Computed values

r²SCAN+U predicts that triclinic Zr₂MoO₆ [P1̄] (remark: the magnetic order is undecided) has a magnetic moment of 0.22 Bohr magnetons per atom.
DFT-r2SCAN predicts that cubic tantalum(IV) oxide(210) surface [Fm3̄m] has a surface energy of 0.36 J/m².
r²SCAN, quasi-harmonic to first order gives orthorhombic Re₄OsC [Pmm2] a direction-averaged linear expansion coefficient αL(300 K) computed with the r2SCAN functional of 4.7 10⁻⁶/K, a mean linear CTE (300–1000 K, r2SCAN) of 5.1 10⁻⁶/K, an average Grüneisen parameter at 300 K (r2SCAN) of 2.01 and a thermal pressure coefficient αK_T at 300 K calculated with r²SCAN of 5.65 MPa/K.
DFT-r2SCAN predicts that cubic ZnSc₂S₄ [Fd3̄m] has an ε∞ of 6.79, a lowest zone-center optical phonon frequency of 101 cm-1 and a wavenumber of the highest vibrational mode at the Brillouin zone center with TO–LO splitting of 400 cm-1.